DFT results

formula & space group & system & functional & result \\
\hline
YScSi2O7 & C2, no. 5 & - & PBE+D2 & calculated max. energy gap near EF 4.801 eV; calculated electronic gap between occupied and empty levels 4.801 eV \\
HfSnO4 (0 1 0) & Cmmm, no. 65 & slab thickness = 6.8 Å & DFT-PBEsol & electron affinity 4.91 eV \\